Experimentally, the interface of AlN with MgO has a valence band offset of 0.2 eV (AlN's edge is the higher, film, XPS) and a conduction band offset of 1.5 eV (MgO's edge is the higher, film, XPS). P63mc AlN(10-10) on Fm-3m MgO(100) was studied in r2SCAN+rVV10 with HSE06 band edges, where its barrier height for holes going from the film to the substrate equals 1.26 eV and its barrier height for electrons going from the substrate to the film equals 0.210 eV.

Within r2SCAN+rVV10 with HSE06 band edges, KBiS2(10-14) on hexagonal MoTe2(0001) is found to have a barrier height for holes going from the film to the substrate of -0.316 eV and a barrier height for electrons going from the substrate to the film of 0.168 eV.

Within r2SCAN+rVV10 with HSE06 band edges, P-6c2 BaTiSi3O9(0001) on I-42d CuInSe2(101) is found to have a barrier height for holes going from the film to the substrate of -3.51 eV and a barrier height for electrons going from the substrate to the film of 0.818 eV.

PtF4(100) on rhombohedral Al2O3(0001) was studied in r2SCAN+rVV10 with HSE06 band edges, where its barrier height for holes going from the film to the substrate equals -1.03 eV and its barrier height for electrons going from the substrate to the film equals -5.92 eV.

P(010) on Cu3NbS4(110) was studied in r2SCAN+rVV10 with HSE06 band edges, where its barrier height for holes going from the film to the substrate equals 0.664 eV and its barrier height for electrons going from the substrate to the film equals -1.52 eV.

BaSrTi2O6(100) [perovskite (110)] on Ge(110), coincidence cell 2 was studied in r2SCAN+rVV10 with HSE06 band edges, where its barrier height for holes going from the film to the substrate equals -3.44 eV and its barrier height for electrons going from the substrate to the film equals -0.807 eV.

Within r2SCAN+rVV10 with HSE06 band edges, BaS(100) on SrTiO3(100) is found to have a barrier height for holes going from the film to the substrate of 1.79 eV and a barrier height for electrons going from the substrate to the film of 1.52 eV.

Immm K2PtS2(001) on P-1 HfZrO4(001) [baddeleyite (001)] was studied in r2SCAN+rVV10 with HSE06 band edges, where its barrier height for holes going from the film to the substrate equals 2.94 eV and its barrier height for electrons going from the substrate to the film equals -0.0245 eV.

P41212 SiO2(100) on P-4m2 AlInAs2(112) [zincblende (110)] was studied in r2SCAN+rVV10 with HSE06 band edges, where its barrier height for holes going from the film to the substrate equals -3.52 eV and its barrier height for electrons going from the substrate to the film equals 2.63 eV.

Within r2SCAN+rVV10 with HSE06 band edges, CaTe(100) on SrO(100) is found to have a barrier height for holes going from the film to the substrate of 1.74 eV and a barrier height for electrons going from the substrate to the film of -1.01 eV.

Within r2SCAN+rVV10 with HSE06 band edges, AuBr(001) on AlSb(100), coincidence cell 2 is found to have a barrier height for holes going from the film to the substrate of -0.662 eV and a barrier height for electrons going from the substrate to the film of 0.287 eV.

BAs(111)B on Si(111), coincidence cell 3 was studied in r2SCAN+rVV10 with HSE06 band edges, where its barrier height for holes going from the film to the substrate equals 0.202 eV and its barrier height for electrons going from the substrate to the film equals 0.841 eV.

Within r2SCAN+rVV10 with HSE06 band edges, AlSb(110) on ZrSiO4(100) is found to have a barrier height for holes going from the film to the substrate of 4.63 eV and a barrier height for electrons going from the substrate to the film of -0.301 eV.

SrBiO3(010) on orthorhombic SrZrO3(001) was studied in r2SCAN+rVV10 with HSE06 band edges, where its barrier height for holes going from the film to the substrate equals 1.82 eV and its barrier height for electrons going from the substrate to the film equals -2.40 eV.

BaS3(100) on WSe2(0001) was studied in r2SCAN+rVV10 with HSE06 band edges, where its barrier height for holes going from the film to the substrate equals -0.735 eV and its barrier height for electrons going from the substrate to the film equals 0.301 eV.

SrTiO3(100) on t-HfO2(001) was studied in r2SCAN+rVV10 with HSE06 band edges, where its barrier height for holes going from the film to the substrate equals 1.03 eV and its barrier height for electrons going from the substrate to the film equals -1.94 eV.

rhombohedral GeTe(11-20) on Cs2ZrCl6(110) was studied in r2SCAN+rVV10 with HSE06 band edges, where its barrier height for holes going from the film to the substrate equals 3.63 eV and its barrier height for electrons going from the substrate to the film equals -0.587 eV.

Within r2SCAN+rVV10 with HSE06 band edges, Pbca PdSe2(001) on F-43m GaAs(110) is found to have a barrier height for holes going from the film to the substrate of -0.0723 eV.

P63/mmc MoSe2(0001) on P-3m1 ZrSe2(0001) was studied in r2SCAN+rVV10 with HSE06 band edges, where its barrier height for holes going from the film to the substrate equals 0.429 eV and its barrier height for electrons going from the substrate to the film equals 0.984 eV.

Mg3Nb6O11(01-12) on InGaSb2(001) [zincblende (100)] was studied in r2SCAN+rVV10 with HSE06 band edges, where its barrier height for holes going from the film to the substrate equals -0.523 eV.

Within r2SCAN+rVV10 with HSE06 band edges, I4/mmm KAgO(110) on Pmc21 AlInN2(110) [wurtzite (10-10)] is found to have a barrier height for holes going from the film to the substrate of -1.19 eV and a barrier height for electrons going from the substrate to the film of -0.744 eV.

AlPO4(0001) on CaPtF6(01-12) was studied in r2SCAN+rVV10 with HSE06 band edges, where its barrier height for holes going from the film to the substrate equals -0.142 eV and its barrier height for electrons going from the substrate to the film equals 3.05 eV.

CdTe(110) on Cu3TaTe4(110) was studied in r2SCAN+rVV10 with HSE06 band edges, where its barrier height for holes going from the film to the substrate equals -0.402 eV and its barrier height for electrons going from the substrate to the film equals -0.743 eV.

Within r2SCAN+rVV10 with HSE06 band edges, R-3 ZnPdF6(11-20) on P42/mnm GeO2(100) is found to have a barrier height for holes going from the film to the substrate of -1.73 eV and a barrier height for electrons going from the substrate to the film of -1.58 eV.

Within r2SCAN+rVV10 with HSE06 band edges, RbTmS2(0001) on CuGaSe2(101) (remark: 4f levels left out) is found to have a barrier height for holes going from the film to the substrate of 1.06 eV and a barrier height for electrons going from the substrate to the film of 2.88 eV.

BaMg2Sb2(0001) on Sm2O2Te(102) was studied in r2SCAN+rVV10 with HSE06 band edges (remark: 4f levels left out), where its barrier height for holes going from the film to the substrate equals 0.734 eV and its barrier height for electrons going from the substrate to the film equals -0.125 eV.

SrS(100) on Bi2Se3(0001) was studied in r2SCAN+rVV10 with HSE06 band edges, where its barrier height for holes going from the film to the substrate equals 0.366 eV and its barrier height for electrons going from the substrate to the film equals 3.56 eV.

Measurements on the interface of C with HfO2 find a valence band offset of 2.6 eV (C's edge is the higher, 120 C ALD film on H-terminated diamond) and a conduction band offset of 2.7 eV (in size, 120 C ALD film on H-terminated diamond). Fm-3m HfO2(111) on Fd-3m C(110), fit 2 was studied in r2SCAN+rVV10 with HSE06 band edges, where its barrier height for holes going from the film to the substrate equals -1.40 eV and its barrier height for electrons going from the substrate to the film equals -1.27 eV.

NaCl(110) on Cu3VS4(110), coincidence cell 2 was studied in r2SCAN+rVV10 with HSE06 band edges, where its barrier height for holes going from the film to the substrate equals -2.82 eV and its barrier height for electrons going from the substrate to the film equals 1.86 eV.

cubic GeTe(100) on AgI(100) was studied in r2SCAN+rVV10 with HSE06 band edges, where its barrier height for holes going from the film to the substrate equals 1.14 eV and its barrier height for electrons going from the substrate to the film equals -0.853 eV.

Within r2SCAN+rVV10 with HSE06 band edges, Tb2O2Te(103) on GaAs(110) (remark: 4f levels left out) is found to have a barrier height for holes going from the film to the substrate of -0.189 eV and a barrier height for electrons going from the substrate to the film of 0.270 eV.

P-3m1 HfS2(0001) on R-3m GeSb2Te4(0001) was studied in r2SCAN+rVV10 with HSE06 band edges, where its barrier height for holes going from the film to the substrate equals -1.88 eV and its barrier height for electrons going from the substrate to the film equals -0.258 eV.